Calculated properties

At the PET-OMat-S (machine-learned potential) level, a sheet of MoReS2Se2 (P21/m) (1 layer) (remark: doubtful: it includes the strain energy of another functional's geometry) shows an E_f of -0.53 eV atom⁻¹.

According to PBE, Sc₅InN₆ (C2/m, #12) (remark: doubtful: it includes the strain energy of another functional's geometry) has an E_f of -1.74 eV atom⁻¹.

At the LDA level, HfTiN2 (Pmmn) (remark: doubtful: it includes the strain energy of another functional's geometry) shows an E_f of -2.30 eV atom⁻¹.

At the PBEsol level, In2PSb (P3m1) shows an E_f of -0.09 eV atom⁻¹.